First-principles data

Crystal & Case & Theory & Remark & Log10 of the zero-point-corrected reverse rate per second (at 125 °C) & Log10 of the zero-point-corrected reverse rate per second (at 400 °C) \\
\hline
O vacancy near the interface of monoclinic HfO$_{2}$(001) on amorphous SiO$_{2}$ & 0.5 Å into the monoclinic HfO2 from interface 2, total charge +2, reaction: H in the O vacancy + H on a nearby anion → the vacancy + H2 & r2SCAN + transition-state theory with a kT/h prefactor & one path at one site in one model; an end point may not be fully relaxed; more than one step, with one saddle converged; not checked against measurements & 0.4 & 5.8 \\
a regular Si-O bond near the interface of SiO2 on 4H-SiC(11-20) & 0.2 Å into the 4H-SiC from interface 1, total charge 0, reaction: Si-O + H2O → Si-OH + H-O & HSE06 + transition-state theory with a kT/h prefactor & one path at one site in one model; may include a change elsewhere in the stack; the products have a lower arrangement; not checked against measurements & -4.4 & 2.9 \\
a Ge dangling bond (backed by three O) near the interface of GeO2 on Ge(001) & 3.7 Å into the amorphous GeO2 from interface 2, total charge 0, reaction: Ge-H + NH3 → Ge-NH2 + H2 & r2SCAN + transition-state theory with a kT/h prefactor & one path at one site in one model; the bonds that change differ from those named; more than one step, with one saddle converged; the products have a lower arrangement; not checked against measurements & -0.8 & 5.0 \\
near-interface Si dangling bond with three O back-bonds at SiO$_{2}$/Si-strained Si$_{0.75}$Ge$_{0.25}$(110) & 4.3 Å into the amorphous SiO2 from interface 2, total charge 0, reaction: Si-H → bare Si + H on a nearby anion & HISS + transition-state theory with a kT/h prefactor & one path at one site in one model; the products have a lower arrangement; the same calculation in HSE06 missed its lab check & 4.2 & 8.0 \\
Si dangling bond with one back bond each to Ge, O and Si near the SiO$_{2}$/Si$_{0.5}$Ge$_{0.5}$(001) interface (Si$_{0.5}$Ge$_{0.5}$ strained to Si) & 0.7 Å into the Si0.5Ge0.5 from interface 2, total charge 0, reaction: Si• + H2O → Si-OH + H & r2SCAN + transition-state theory with a kT/h prefactor & one path at one site in one model; the released atom ends up bonded, not free; the bonds that change differ from those named; only one step of a longer route, starting from an intermediate; not checked against measurements & 3.5 & 7.5 \\
regular Si-O bond near the interface of SiO2 on relaxed Si0.25Ge0.75(001) & 0.4 Å into the Si0.25Ge0.75 from interface 1, total charge 0, reaction: Si-O + H2 → Si-H + H-O & HISS + transition-state theory with a kT/h prefactor & one path at one site in one model; the products have a lower arrangement; not checked against measurements & 1.7 & 6.5 \\
Ga DB (As_2O back-bonded) near Al$_{2}$O$_{3}$/In$_{0.5}$Ga$_{0.5}$As(001) with cation termination & 0.5 Å into the In0.5Ga0.5As from interface 1, the upper cation-terminated (001) face of In0.5Ga0.5As against Al2O3, total charge 0, reaction: Ga-H + H2O → Ga-OH + H2 & r2SCAN+rVV10 + transition-state theory with a kT/h prefactor & one path at one site in one model; the products have a lower arrangement; not checked against measurements & -2.5 & 4.0 \\